compound, symmetry, experiment, theory, net magnetization [μB per atom]
Na3As, No. 194, -, r2SCAN+rVV10, 0.00
Lu7Pt16Cu8Si, P4/mmm, -, r²SCAN, 0.00
orthorhombic BiCrO3, -, "BiCrO3 (C2/c): saturation moment per atom = 0.01 μB (in a saturating field, approximate weak net moment of antiferromagnet, below 120 K)", HSE06, 0.00
SrPb2Cd2S3F4, No. 115, -, r²SCAN, 0.00
Cu2MoO6, No. 136, -, r2SCAN+U, 0.00
Mn7Co16OsSi8, No. 225, -, r²SCAN, 1.28
BaAgAsS3, No. 198, -, r²SCAN, 0.00
WMo2S14, No. 5, -, HSE06+D3, 0.00
PbCu6O8, Fm-3m, -, r2SCAN+U, 0.00
ScTaB3H, No. 166, -, r²SCAN, 0.00
Zn4PS2Cl, No. 121, -, r²SCAN, 0.00
MgHf8N8Cl8, R-3, -, r²SCAN, 0.00
Cu6Ge, No. 148, -, r²SCAN, 0.00
Nb10O23, No. 12, -, r²SCAN, 0.02
Y2Hf3N6, No. 12, -, r²SCAN, 0.00
Hf2Ta4C5, R-3m, -, r²SCAN, 0.00
Fe2Pd2Pt, No. 83, -, r²SCAN, 1.52
(H3O)Ti2O3(HF)F3·2H2O, No. 2, -, r²SCAN, 0.00
Al2SbAs, No. 31, -, r2SCAN+rVV10, 0.00
Cs2Ga2TeSe3, No. 1, -, r²SCAN, 0.00
Li4Mg2Bi2Se, P-3m1, -, r2SCAN+rVV10, 0.00
CoBe4Si, No. 187, -, r²SCAN, 0.00
Hf19Os25Ga11, No. 42, -, r²SCAN, 0.00
LiNbO3-type ZnGeO3, No. 161, -, r²SCAN, 0.00